SevenNet-l3i5 (machine-learned potential) run on B2CoV (#119) finished: elastic stiffness coefficient c44 = 121.0 GPa